DFT results

r2SCAN+rVV10 predicts that aluminum-doped HfO$_{2}$ in the polar Pca2_1 phase, Al on 12.5% of cation sites with compensating V_O on 3.12% of O sites (zero stress, one Hf$_{28}$Al$_{4}$O$_{62}$ special quasirandom structure (SQS)) (remark: not checked against measurements; a more distorted form of the stress-free polar phase is lower) has a lattice constant a of 5.248 Å, a lattice constant b of 4.973 Å and a lattice constant c of 5.027 Å.

transition-state theory on rev-vdW-DF2//r2SCAN+rVV10 predicts that trimethylgallium adsorbed on a full inhibitor layer of (dimethylamino)trimethylsilane (bound by SiMe3(NMe2) → SiC5H14N* + ½ H2; 2.0 per nm²) on bare (110) face of molybdenum (A = 1.54 nm², P = 10 Pa) (remark: not checked against measurements; it binds more strongly between the inhibitors; rates may be too high at low temperature; with estimated vibrations) has a log10 of the equilibrium fractional coverage by the intact molecule, ignoring reactions (250 °C) of -9.5.

r2SCAN+rVV10//rev-vdW-DF2 gives the reaction cyclo[C(CH$_{2}$CH$_{3}$)(SiH$_{2}$)CHCHCHCH]* → cyclo[C(CH$_{2}$CH$_{3}$)(SiH)CHCHCHCH]* + H* on Si-terminated CoSi$_{2}$(111) (remark: not checked against measurements) a reaction energy (each species adsorbed separately) of -0.39 eV.

DFT-r2SCAN gives an O atom (bonded to 1 In and 2 Ga; 2.02 Å from the defect) at an O vacancy (charge +2; the missing O was bonded to 1 In and 2 Ga; nearest metals In at 2.0 Å, Ga at 2.7 Å, Ga at 3.0 Å, Ga at 3.2 Å and Ga at 3.7 Å) in a-InGaZnO$_{4}$ at a low density of 4.75 g/cm³ (remark: not checked against measurements; a learned potential made the glass; includes a lasting rearrangement of the glass; without the cell's charged background, about 0.2 eV higher per unit of positive charge; with the core hole its sign may differ) an initial-state O 1s binding-energy shift (relative to its element's mean in the defect-free film) of 0.31 eV and an initial-state O 1s binding-energy shift (relative to the same atom without the defect) of 0.44 eV.

DFT-r2SCAN predicts that Be on Ga's site next to interstitial H in β-Ga2O3 (space group C2/m) (charge 0, at a 4-fold site of Ga, Cs symmetry, atom: the defect's H, with 1 O as neighbours) has a distance H···O (to the nearest acceptor that the O-H faces) of 2.25 Å, a distance O···O (to the nearest acceptor that the O-H faces) of 3.02 Å and an angle O-H···O (to the nearest acceptor that the O-H faces) of 136 degrees.

HSE06 on r2SCAN geometries gives an O atom (neighbours Zn at 1.92 Å (which has 4 O), Zn at 2.02 Å (4 O), In at 2.13 Å (6 O), Zn at 2.45 Å (5 O); 2.28 Å from the defect) at an O vacancy (charge 0; the missing O was bonded to 1 In and 3 Zn; nearest metals In at 1.5 Å, Zn at 1.7 Å, Zn at 2.4 Å, Zn at 2.4 Å and In at 3.4 Å) in amorphous In-Zn oxide (In:Zn = 1:1) (remark: such values missed their lab check; a learned potential made the glass; the sign means little, as η is near 1) a quadrupole coupling C_Q of ¹⁷O of 2.90 MHz and a field-gradient asymmetry η of 0.90.

DFT-HSE06 gives Ga on Ti's site in rutile TiO2 (space group P42/mnm) (charge +1, spin 1, about Cs symmetry, nucleus: O with 1 Ga at 2.02 Å and 2 Ti at 2.12 to 2.13 Å, with the most spin, mean of 2 alike) a net p spin on the atom (in its PAW sphere) of 0.704 electrons.

HSE06 (partly with r2SCAN force constants) + T-matrix and Boltzmann transport predicts that the point defect $\mathrm{H_{i}}$ in α-Al$_{2}$O$_{3}$ (+1 charge state, 1 × 10²⁰ defects per cm³, at 300 K within the relaxation time approximation, excluding scattering by free carriers) (remark: the same calculation in r2SCAN missed its lab check on dopants that give free carriers; the defect's scattering is probably a little low) has a phonon frequency (below which 50% of the heat is carried) of 4.6 THz and a phonon mean free path (below which 50% of the heat is carried) of 57 nm.

r2SCAN+rVV10 predicts that polar o-phase Hf$_{0.5}$Zr$_{0.5}$O$_{2}$ (Pca2_1) doped with Sc on 6.25% of cation sites, with 1.56% of the O sites vacant for charge compensation and a further 1.56% vacant uncompensated (fully relaxed (zero stress), one Hf$_{15}$Zr$_{15}$Sc$_{2}$O$_{62}$ SQS realization, single ferroelectric domain, Voigt axes 1 ∥ long lattice vector and 3 ∥ P counted from fluorite) (remark: not checked against measurements) has a piezoelectric constant d33 of -2.6 pm/V, a piezoelectric constant d31 of -2.0 pm/V, a piezoelectric constant d32 of -2.3 pm/V, a piezoelectric constant d15 of -2.5 pm/V, a piezoelectric constant d24 of 7.1 pm/V and a piezoelectric constant d33,f of a clamped film (along c) of -3.99 pm/V.

r2SCAN+rVV10//rev-vdW-DF2 gives CH$_{3}$N* dissociation to CH$_{2}$N* + H* on the NiAl(110) surface exposing both Al and Ni (remark: not checked against measurements) a reaction energy (each species adsorbed separately) of 0.24 eV.

PBE0-D3(BJ)//ωB97X-D3(BJ) gives the reactant complex of the gas-phase reaction Al(CH3CH(CH3)O)(CH3)2 + SiH3OSiOSiH3 → Al(Si(CH3)(OSiH3)2)(CH3CH(CH3)O)(CH3) (singlet; second reactant: a molecular model of a twofold Si, which is a silylene; surface modeled: silica) (remark: not checked against measurements) an enthalpy at 298 K relative to the separated reactants of -89.2 kJ/mol.

PBE0-D3(BJ) on r2SCAN+rVV10 geometries predicts that one NH3 molecule in sp²-bonded amorphous phase of BN (most favorable site in one cell, center to nearest glass atom 2.07 Å before insertion, shortest contact after insertion 1.62 Å for N–B) (remark: not checked against measurements; the glass is a bond-switching model; for the intact gas, which may also react with the glass) has a solution energy (from the free gas, negative if bound) of -1.50 eV.

r2SCAN+rVV10 gives the etch step (*Si)2SiCl2 + HCl(g) → (*Si)SiCl3 + *SiH (HCl breaking the Si-Si back bond; once the site has reacted with 1 Cl2) on Si(100)-(2×1), with one Cl on each dimer atom (1.18 nm² cell) (remark: includes the strain of a crowded layer) a length of the new Si-Cl bond in the product of 2.04 Å and a length of the new Si-H bond in the product of 1.48 Å.

DFT-r2SCAN gives the point defect $\mathrm{Ru_{O}}$ in IrO$_{2}$ (space group P4$_{2}$/mnm, no. 136) (remark: not checked against measurements) a solution energy (against bulk Ru and O2) of 6.49 eV.

HSE06 + Boltzmann transport with a constant mean free path gives L12 TaRh$_{3}$ (r2SCAN-optimized geometry) (remark: the same calculation in r2SCAN missed its lab check) an apparent carrier density from the size of the mean Hall coefficient at 295 K of 5.27 ×10²² cm⁻³ and a Hall mobility at 295 K per nm of mean free path of 1.04 cm²/(V s).

rev-vdW-DF2 gives the splitting of adsorbed Al(CH$_{3}$CH(CH$_{2}$)CH$_{3}$)2Cl into surface-bound Al(CH$_{3}$CH(CH$_{2}$)CH$_{3}$)2 and one chlorine adatom on the aluminum-terminated (110) face of Al$_{3}$Ti a Al-Cl distance in the transition state (breaking bond) of 3.24 Å, a magnitude of the transition state's imaginary frequency (rigid slab) of 47 cm-1, a net Bader charge on the adsorbate in the transition state of -1.17 e and a zero-point correction to the forward barrier of -0.01 eV.

HSE06 on r2SCAN+rVV10 geometries gives GaN with dual cation substitution by Li (8.33%) and Nb (8.33%) in the layered-hexagonal (h-BN-type) phase, layers held planar (zero stress, one Ga$_{40}$Li$_{4}$Nb$_{4}$N$_{48}$ special quasirandom structure (SQS)) (remark: not checked against measurements) a highest filled level relative to the wurtzite phase's (aligned at the anions) of 0.32 eV and a lowest empty level relative to the wurtzite phase's (aligned at the anions) of 0.27 eV.

optB88-vdW//rev-vdW-DF2 predicts that the reaction CuCl* + Al* → AlCl* + Cu* on Al-terminated θ-CuAl2(001) (remark: this method puts whole depositions too far uphill; the surface itself rearranges) has a reaction energy (each species adsorbed separately) of 0.24 eV.

r2SCAN+rVV10 gives one CH4 molecule in amorphous SiC:H with a hydrogen content of 42 at.% (simulation cell Si$_{40}$C$_{44}$H$_{60}$) (at rest in the lowest-energy site of one cell, centered 2.24 Å from the nearest atom of the pristine glass, shortest H–H contact 2.03 Å) (remark: the glass is a bond-switching model) a harmonic wavenumber of the guest with the glass held still (7th highest mode) of 1330 cm-1, a harmonic wavenumber of the guest with the glass held still (8th highest mode) of 1310 cm-1, a harmonic wavenumber of the guest with the glass held still (9th highest mode) of 1300 cm-1, a harmonic wavenumber of the guest with the glass held still (10th highest mode) of 410 cm-1, a harmonic wavenumber of the guest with the glass held still (11th highest mode) of 280 cm-1 and a harmonic wavenumber of the guest with the glass held still (12th highest mode) of 260 cm-1.

LC-ωPBE-D3(BJ)/SMD//B3LYP-D4 predicts that the reaction of H$_{3}$PO$_{4}$ with GaCl$_{2}$(H$_{2}$O)–PH$_{2}$ (model compound for GaP) that cleaves the Ga–P linkage in aqueous solution (microsolvated by 3 extra waters, 1 mol/L etchant, metal binds the entering ligand first) (remark: this method missed its lab check; the change with temperature is unreliable; the metal has fewer neighbors than in many solids, so may react far more easily than its film; the metal may hold too few waters; ωB97M-V's barriers on metals are below measured ones) has a log10 of the Eyring rate per bond in s⁻¹ (80 °C, 1 mol/L of etchant) of 4.8 and a log10 of the Eyring rate per bond in s⁻¹ (160 °C, 1 mol/L of etchant) of 4.3.

HISS predicts that H_i near the interfaces of the Hf$_{0.5}$Zr$_{0.5}$O$_{2}$/SiO$_{2}$/Si(001) stack (1.5 Å into the amorphous Hf0.5Zr0.5O2 from interface 3, the second interface of SiO2 with Hf0.5Zr0.5O2, bonded to 1 O at charge +1, bonded to 1 Hf at charge -1) (remark: one site in one model; the same calculation in HSE06 missed its lab check) has a transition level above valence band of Si (+1/-1) of 1.02 eV.

CCSD(T)//PBE0-D3(BJ) gives the gas-phase reaction [InI3]2 → 2 InI3 a dissociation enthalpy at 298 K of 99.2 kJ/mol.

ωB97M-V/SMD//B3LYP-D4 with no outer waters gives aqueous [Ni(C6H4N3)(H2O)5]⁺ (octahedral, triplet, ligand bound by 1 ring N; ligand, in any protonation state: benzotriazole) a Wiberg bond order from Ni to the ligand's ring N of 0.25, a lowest Wiberg bond order from Ni to water of 0.15 and a highest Wiberg bond order from Ni to water of 0.16.

r2SCAN+rVV10 predicts that charge-compensated La/Ga co-doped polar orthorhombic ZrO$_{2}$ (Pca2_1) with La on 3.12% and Ga on 3.12% of cation sites and vacancies on 1.56% of O sites (zero stress, single Zr$_{30}$LaGaO$_{63}$ SQS, homogeneous polarization switching via Pbcm, O ions crossing the cation planes) (remark: this method missed its lab check; real films switch at far lower fields) has an intrinsic coercive field from the path's steepest slope (forward) of 13.6 MV/cm and an intrinsic coercive field from the path's steepest slope (backward) of 13.3 MV/cm.

r2SCAN + Boltzmann transport with a constant mean free path predicts that ScRhSi$_{2}$ (space group Pnma, no. 62) (after r2SCAN structural relaxation, unit cell with b < a < c) (remark: this method missed its lab check; may not be converged; the bands' parts of the mean Hall coefficient nearly cancel, so unequal scattering could change even its sign; so anisotropic that a polycrystal's value can lie far from the mean) has an ordinary weak-field Hall coefficient at 295 K (negative if electron-like) (field along a) of -9.11 ×10⁻¹⁰ m³/C, an ordinary weak-field Hall coefficient at 295 K (negative if electron-like) (field along b) of -1.08 ×10⁻¹⁰ m³/C, an ordinary weak-field Hall coefficient at 295 K (negative if electron-like) (field along c) of 12.6 ×10⁻¹⁰ m³/C and an ordinary weak-field Hall coefficient at 295 K (negative if electron-like) (averaged over directions) of 0.786 ×10⁻¹⁰ m³/C.

r2SCAN with semicore states gives an In atom (bonded to 6 O at 2.09 to 2.34 Å) in amorphous In-Ga oxide (In:Ga = 1:1) (defect-free, quenched sample 3) (remark: such values missed their lab check, which had only other elements; a learned potential made the glass) a quadrupole coupling C_Q of ¹¹⁵In of -216 MHz.

rev-vdW-DF2//r2SCAN+rVV10 gives the reaction [C2H3O2]* + Ru(EtCp)2 → EtCp* + [C2H3O2]Ru(EtCp)* (Ru(EtCp)2 = bis(ethylcyclopentadienyl)ruthenium) at a full inhibitor layer of acetic acid (bound by AcOH → C2H3O2* + ½ H2; 5.6 per nm²) on TiN (100), bare (cell footprint 1.78 nm²) (remark: not checked against measurements; from a constrained structure, not a true saddle) a transition-state energy (relative to the separated reactants) of 4.72 eV and an activation barrier (from the adsorbed state) of 5.20 eV.

LC-ωPBE-D3(BJ)/SMD//B3LYP-D4 gives the formation of HF and Si(OOH)(OSiH$_{3}$)$_{3}$ from SiF(OSiH$_{3}$)$_{3}$ and H$_{2}$O$_{2}$ in aqueous solution (pure water as a continuum only, non-dissociated solutes at 1 mol/L) (remark: checked against only a few measurements; the continuum hydrates HF too weakly) a Gibbs energy of reaction at 25 °C of 58.4 kJ/mol.

DFT-r2SCAN predicts that a Ge dangling bond (backed by two Ge and one O) near the interface of HfO2 on Ge(001) (0.4 Å into the Ge from interface 2, the lower (001) face of Ge against HfO2, total charge +1, reaction: Ge-H + H on an anion → bare Ge + H2) (remark: one path at one site in one model; not checked against measurements) has a forward barrier of 3.02 eV.

rev-vdW-DF2 predicts that H adatom on free-standing phosphorene (remark: not checked against measurements) has a binding energy of the free neutral atom to the sheet (positive if bound) of 1.53 eV.

CCSD(T)//PBE0-D3(BJ) gives the gas-phase reaction RuHF4 → RuF3 + HF (remark: not checked against measurements) a reaction enthalpy at 298 K of -15.0 kJ/mol.

transition-state theory on rev-vdW-DF2//r2SCAN+rVV10 predicts that the reaction MoCp2H2 → MoH(C5H5)2* + H* (MoCp2H2 = bis(cyclopentadienyl)dihydridomolybdenum) at a full inhibitor layer of butanethiol (bound by BuSH → C4H9* + S* + ½ H2; 2.7 per nm²) on bare W(110) (1.48 nm² cell, gas at 10 Pa) (remark: not checked against measurements; a spectator ligand has slipped on or left its metal; an unconfirmed saddle; the inhibitors move aside, over an unknown barrier; the top may be a constrained point on the way into the layer; with estimated vibrations) has a Arrhenius activation energy of the reaction from the adsorbed state (250 °C) of 0.60 eV, a log10 of the rate constant of the reaction from the adsorbed state in s⁻¹ (250 °C) of 6.5, a log10 of the reverse rate constant in s⁻¹ (250 °C) of 7.1 and a log10 of the reaction probability per collision (250 °C) of -5.6.